First-principles data

compound	space group	case	theory	remark	result
intermetallic CoV	-	(110)-oriented slab, about 10 Å thick, with Fe for the outermost Co	PBEsol	doubtful	mean distance to the closest neighbouring atom 2.397 Å; thickness excluding van der Waals radii 8.182 Å; first-neighbor distance from a substitutional site to the film's host atoms 2.274 Å
hexagonal barium oxide (BaO)	P6₃/mmc, hexagonal	(101̄0) surface plane, 3.9 Å film	HSE06	-	mean distance to the closest neighbouring atom 2.484 Å; slab thickness d between the centres of the outermost atoms 1.420 Å; closest atom–atom distance 2.484 Å
tetragonal scandium germanide (Sc₂Ge)	P4/nmm, tetragonal	(001) surface plane, 22.3 Å film	r2SCAN	-	mean distance to the closest neighbouring atom 2.852 Å; slab thickness d between the centres of the outermost atoms 19.99 Å; closest atom–atom distance 2.797 Å
CoPt3	Pm-3m	(111) surface, 8.8 Å film	r2SCAN	-	mean distance to the closest neighbouring atom 2.678 Å; slab thickness d between the centres of the outermost atoms 6.663 Å; closest atom–atom distance 2.656 Å
titanium antimonide (Ti₅Sb₃)	-	(101)-oriented slab, about 7 Å thick, with Hf for the outermost Ti	PBEsol	-	mean distance to the closest neighbouring atom 2.731 Å; thickness excluding van der Waals radii 5.927 Å; first-neighbor distance from a substitutional site to the film's host atoms 2.839 Å
Au3Ag2	I4/mmm	(110) surface, 4.0 Å film	r2SCAN	-	mean distance to the closest neighbouring atom 2.861 Å; slab thickness d between the centres of the outermost atoms 2.049 Å; closest atom–atom distance 2.836 Å
rhombohedral C1 Ge9(112̄0) surface	R3m, rhombohedral	7.8 Å film	r2SCAN	-	mean distance to the closest neighbouring atom 2.302 Å; slab thickness d between the centres of the outermost atoms 6.915 Å; closest atom–atom distance 1.891 Å
MgYNi2Ga2	P-3m1	(11-20) surface, 6.2 Å film	r2SCAN	-	mean distance to the closest neighbouring atom 2.503 Å; slab thickness d between the centres of the outermost atoms 4.566 Å; closest atom–atom distance 2.359 Å